DFT results

1. Sr2Pd3 (Immm, orthorhombic): r2SCAN ε2^inter(3 eV) 9.9, ε2^inter(5 eV) 4.8
2. NiCu5Zn4 (P4/mmm, tetragonal): r2SCAN ε2^inter(3 eV) 6.6, ε2^inter(5 eV) 6.8
3. ZrPtIn (P-62c): r2SCAN ε2^inter(0.5 eV) 26, ε2^inter(0.75 eV) 23, ε2^inter(1 eV) 26, ε2^inter(1.25 eV) 29, ε2^inter(1.5 eV) 26, ε2^inter(2 eV) 31
4. Cu2Au8Al (C2/m, monoclinic): r2SCAN ε2^inter(3 eV) 8.3, ε2^inter(5 eV) 5.0
5. Y4Sb3Te (Pmmm, orthorhombic): r2SCAN+rVV10 ε2^inter(3 eV) 10, ε2^inter(5 eV) 10
6. HgMnSe2 (R-3m, rhombohedral): r2SCAN+rVV10 ε2^inter(3 eV) 11, ε2^inter(5 eV) 5.9
7. Ba2YZn6 (P6/mmm, hexagonal): r2SCAN ε2^inter(3 eV) 6.4, ε2^inter(5 eV) 4.2
8. TiNb3Mo4 (Pmmm, orthorhombic): r2SCAN ε2^inter(3 eV) 20, ε2^inter(5 eV) 19